Calculated properties

We ran r2SCAN+rVV10 with HSE06 band edges on Ti$_{2}$GaC(0001)/MoSe$_{2}$(0001) (remark: this method failed a lab check: a barrier's change between two metals on one substrate) and found that its n-type Schottky barrier is 0.600 eV and its p-type Schottky barrier is 0.801 eV.

We ran r2SCAN with HSE06 band edges on Y3Si5 on InGaAs2(110) (remark: this method failed a lab check: a barrier's change between two contacts on one III–V crystal; this method failed a lab check: a barrier's change between two nitrides or other such compounds on Si or Ge) and found that its n-type Schottky barrier is 0.0647 eV and its p-type Schottky barrier is 0.454 eV.

When Al(110)/YNbO$_{4}$(010) is calculated with r2SCAN+rVV10 with HSE06 band edges (remark: this method failed a lab check: a barrier's change between two metals on one substrate), the n-type Schottky barrier is 0.434 eV and the p-type Schottky barrier is 4.75 eV.

We ran r2SCAN+rVV10 with HSE06 band edges on Co$_{2}$MnSn(110)/Sc$_{2}$Te$_{3}$(001) (remark: this method failed a lab check: a barrier's change between two metals on one substrate) and found that its n-type Schottky barrier is 0.0927 eV and its p-type Schottky barrier is 0.236 eV.

We ran r2SCAN+rVV10 with HSE06 band edges on Hf(0001)/LaSeF(10-10), coincidence cell 2 (remark: this method failed a lab check: a barrier's change between two metals on one substrate) and found that its n-type Schottky barrier is 0.00863 eV and its p-type Schottky barrier is 2.44 eV.

When monolayer MoSi2N4 on NbS2 is calculated with r2SCAN+rVV10 with HSE06 band edges (remark: this method failed a lab check: a barrier's change between two contacts, against spectra), the n-type Schottky barrier is 1.97 eV and the p-type Schottky barrier is 0.404 eV.

When V$_{3}$Sb(110)/LaSF(001) is calculated with r2SCAN+rVV10 with HSE06 band edges (remark: this method failed a lab check: a barrier's change between two metals on one substrate), the n-type Schottky barrier is -0.105 eV and the p-type Schottky barrier is 2.46 eV.

When the monolayer InSe/Ru(11-20) interface is calculated with r2SCAN+rVV10 with HSE06 band edges (remark: the sheet didn't stay whole; this method failed a lab check: a barrier's change between two contacts, against spectra), the n-type Schottky barrier is 0.987 eV and the p-type Schottky barrier is 1.42 eV.